bare Cu(111), reaction HfCl4 → HfCl3* + Cl* at a full inhibitor layer of 1,2,4-triazole (bound by triazole → C2H2N3* + ½ H2; 5.4 per nm²), 1.48 nm² cell, gas at 10 Pa by transition-state theory on rev-vdW-DF2//r²SCAN+rVV10 (remark: not checked against measurements; from a constrained structure, not a true saddle; the inhibitors move aside, over an unknown barrier; the product can fall back, so it assumes a further step that takes 1 s; with estimated vibrations) → log10(r_net / s⁻¹) per site at 150 °C, competing reactions neglected 2.4, log10(r_net / s⁻¹) per site at 250 °C, competing reactions neglected 2.0, log10(r_net / s⁻¹) per site at 350 °C, competing reactions neglected 0.6
methylated amorphous SiO2 (a model of SiOCH), with 2.8 Si-CH3 and 1.4 OH per nm², reaction Ru(tmm)(CO)3 → Ru(tmm)(CO)2* + CO (Ru(tmm)(CO)3 = tricarbonyl(trimethylenemethane)ruthenium) at a full inhibitor layer of butyltrihydroxysilane (bound by Si(nBu)(OH)3 → SiC4H11O3* + H*; 2.8 per nm²), 1.45 nm² cell, gas at 10 Pa by transition-state theory on HSE06-D3(BJ)//r²SCAN+rVV10 (remark: not checked against measurements; a surface atom is drawn up, over an unknown barrier; an unconfirmed saddle; one patch of a glass that a learned potential made; the slab may have a lower form; with estimated vibrations) → log10(r_net / s⁻¹) per site at 150 °C, competing reactions neglected -20.3, log10(r_net / s⁻¹) per site at 250 °C, competing reactions neglected -16.5, log10(r_net / s⁻¹) per site at 350 °C, competing reactions neglected -14.0
amorphous HfO2 surface bearing 6.7 OH groups per nm², reaction [C2F3O2]* + HfCp(NMe2)3 → NMe2* + [C2F3O2]Hf(C5H5)(NMe2)2* (HfCp(NMe2)3 = (cyclopentadienyl)tris(dimethylamido)hafnium) at a full inhibitor layer of CF3COOH (bound by CF3COOH + OH* → C2O2F3* + H2O; 4.2 per nm²), 1.19 nm² cell, gas at 10 Pa by transition-state theory on r²SCAN+rVV10 (remark: not checked against measurements; an unconfirmed saddle; one patch of a glass that a learned potential made; the product can fall back, so it assumes a further step that takes 1 s; with estimated vibrations) → log10(r_net / s⁻¹) per site at 150 °C, competing reactions neglected -15.1, log10(r_net / s⁻¹) per site at 250 °C, competing reactions neglected -15.6, log10(r_net / s⁻¹) per site at 350 °C, competing reactions neglected -15.9
OH/NH-covered β-Si3N4(0001), with 6.0 OH nm⁻² and 6.0 NH nm⁻², reaction C3H9Si* + H2 → C3H10Si + H* at a full inhibitor layer of (dimethylamino)trimethylsilane (bound by SiMe3(NMe2) + H* → SiC3H9* + C2H7N; 2.0 per nm²), 1.50 nm² cell, gas at 10 Pa by transition-state theory on r²SCAN+rVV10 (remark: this method missed its lab check on layers' densities and losses; the slab has a lower form) → log10(r_net / s⁻¹) per site at 150 °C, competing reactions neglected -28.7, log10(r_net / s⁻¹) per site at 250 °C, competing reactions neglected -22.7, log10(r_net / s⁻¹) per site at 350 °C, competing reactions neglected -18.6, log10(r_net / s⁻¹) per site at 450 °C, competing reactions neglected -15.6
clean (0001) surface of ruthenium, reaction HBpin → B(pin)* + H* (HBpin = pinacolborane), 1.01 nm² cell, gas at 10 Pa by transition-state theory on rev-vdW-DF2//r²SCAN+rVV10 (remark: this method missed its lab check on sticking probabilities; a higher saddle may lie on the way; assumes that the H is carried off) → log10(r_net / s⁻¹) per site at 150 °C, competing reactions neglected 4.4, log10(r_net / s⁻¹) per site at 250 °C, competing reactions neglected 4.3, log10(r_net / s⁻¹) per site at 350 °C, competing reactions neglected 4.3, log10(r_net / s⁻¹) per site at 450 °C, competing reactions neglected 4.2
amorphous MoO3 with 4.1 OH per nm² (a model of molybdenum's native oxide), carrying the product of O-H* + MoO2Cl2 → O-MoO2Cl* + HCl, reaction MoO2Cl* + H2 → MoHO2* + HCl, 1.46 nm² cell, gas at 10 Pa by transition-state theory on optB88-vdW//r²SCAN+rVV10 (remark: not checked against measurements; an approximate top, which may be no true saddle; one patch of a glass that a learned potential made; the precursor's own reaction is doubtful; with estimated vibrations) → log10(r_net / s⁻¹) per site at 150 °C, competing reactions neglected -12.7, log10(r_net / s⁻¹) per site at 250 °C, competing reactions neglected -9.7, log10(r_net / s⁻¹) per site at 350 °C, competing reactions neglected -7.7, log10(r_net / s⁻¹) per site at 450 °C, competing reactions neglected -6.3
clean (110) surface of molybdenum, reaction Mo(PhEt)2 → C16H19Mo* + H* (by C-H scission; Mo(PhEt)2 = bis(ethylbenzene)molybdenum) at a full inhibitor layer of aniline (bound by aniline → C6H6N* + ½ H2; 2.6 per nm²), 1.54 nm² cell, gas at 10 Pa by transition-state theory on rev-vdW-DF2//r²SCAN+rVV10 (remark: not checked against measurements; a by-product's leaving isn't counted; a spectator ligand has slipped on or left its metal; a structure isn't fully relaxed; an unconfirmed saddle; other bonds change too; the inhibitors move aside, over an unknown barrier; with estimated vibrations) → log10(r_net / s⁻¹) per site at 150 °C, competing reactions neglected -22.8, log10(r_net / s⁻¹) per site at 250 °C, competing reactions neglected -18.9, log10(r_net / s⁻¹) per site at 350 °C, competing reactions neglected -16.1
amorphous Al2O3 with 7.2 OH per nm², reaction O-H* + GaMe3 → O-GaMe2* + CH4 (GaMe3 = trimethylgallium) at a full inhibitor layer of aniline (bound by aniline + OH* → C6H6N* + H2O; 4.5 per nm²), 1.11 nm² cell, gas at 10 Pa by transition-state theory on HSE06-D3(BJ)//r²SCAN+rVV10 (remark: not checked against measurements; one patch of a glass that a learned potential made; the slab has a lower form; with estimated vibrations) → log10(r_net / s⁻¹) per site at 150 °C, competing reactions neglected -16.8, log10(r_net / s⁻¹) per site at 250 °C, competing reactions neglected -14.2, log10(r_net / s⁻¹) per site at 350 °C, competing reactions neglected -12.5
bare TiN(100) surface, reaction Ru(tmm)(CO)3 → Ru(tmm)(CO)2* + CO* (Ru(tmm)(CO)3 = tricarbonyl(trimethylenemethane)ruthenium) at a full inhibitor layer of hexafluoroacetylacetone (enol) (bound by Hhfac → C5HO2F6* + ½ H2; 2.8 per nm²), less one molecule per cell,, 1.78 nm² cell, gas at 10 Pa by transition-state theory on rev-vdW-DF2//r²SCAN+rVV10 (remark: not checked against measurements; its electronic state is in doubt; the inhibitors move aside, over an unknown barrier; the product can fall back, so it assumes a further step that takes 1 s; with estimated vibrations) → log10(r_net / s⁻¹) per site at 150 °C, competing reactions neglected -23.8, log10(r_net / s⁻¹) per site at 250 °C, competing reactions neglected -21.8, log10(r_net / s⁻¹) per site at 350 °C, competing reactions neglected -20.5
clean (110) surface of tungsten, reaction [C6H5N]H* + Ta(NtBu)(NMe2)3 → [C6H5N]Ta(NtBu)(NMe2)2* + HNMe2 (Ta(NtBu)(NMe2)3 = (tert-butylimido)tris(dimethylamido)tantalum) at a full inhibitor layer of aniline (bound by aniline → C6H6N* + ½ H2; 2.0 per nm²), 1.48 nm² cell, gas at 10 Pa by transition-state theory on rev-vdW-DF2//r²SCAN+rVV10 (remark: not checked against measurements; with estimated vibrations) → log10(r_net / s⁻¹) per site at 150 °C, competing reactions neglected -6.0, log10(r_net / s⁻¹) per site at 250 °C, competing reactions neglected -6.2, log10(r_net / s⁻¹) per site at 350 °C, competing reactions neglected -6.3
amorphous Ta2O5 with 4.7 OH per nm², reaction [C4H9S]* + MoO2Cl2 → Cl* + [C4H9S]MoO2Cl at a full inhibitor layer of butanethiol (bound by BuSH + OH* → C4H9S* + H2O; 3.1 per nm²), 1.27 nm² cell, gas at 10 Pa by transition-state theory on rev-vdW-DF2//r²SCAN+rVV10 (remark: not checked against measurements; an unconfirmed saddle; one patch of a glass that a learned potential made; the slab has a lower form; with estimated vibrations) → log10(r_net / s⁻¹) per site at 250 °C, competing reactions neglected 0.8, log10(r_net / s⁻¹) per site at 400 °C, competing reactions neglected 0.2, log10(r_net / s⁻¹) per site at 550 °C, competing reactions neglected -0.1
Cu2O(100) slab with 5.6 bridge-bonded OH per nm² (native Cu oxide model), reaction C3H9OSi* + H2O → C3H10OSi + OH* at a full inhibitor layer of (dimethylamino)trimethylsilane (bound by SiMe3(NMe2) + H* → SiC3H9* + C2H7N; 2.8 per nm²), 1.43 nm² cell, gas at 10 Pa by transition-state theory on r²SCAN+rVV10 (remark: this method missed its lab check on layers' densities and losses; no saddle was found) → log10(r_net / s⁻¹) per site at 150 °C, competing reactions neglected -2.7, log10(r_net / s⁻¹) per site at 250 °C, competing reactions neglected -1.8, log10(r_net / s⁻¹) per site at 350 °C, competing reactions neglected -1.2, log10(r_net / s⁻¹) per site at 450 °C, competing reactions neglected -0.7
amorphous WO3 slab with a surface OH density of 4.1 per nm², modeling the native oxide on tungsten, reaction O-H* + Ru(EtCp)2 → O-Ru(EtCp)* + EtCpH (Ru(EtCp)2 = bis(ethylcyclopentadienyl)ruthenium), 1.46 nm² cell, gas at 10 Pa by transition-state theory on rev-vdW-DF2//r²SCAN+rVV10 (remark: this method missed its lab check on sticking probabilities; a lower path may exist; one patch of a glass that a learned potential made) → log10(r_net / s⁻¹) per site at 150 °C, competing reactions neglected -6.0, log10(r_net / s⁻¹) per site at 250 °C, competing reactions neglected -4.0, log10(r_net / s⁻¹) per site at 350 °C, competing reactions neglected -2.7, log10(r_net / s⁻¹) per site at 450 °C, competing reactions neglected -2.0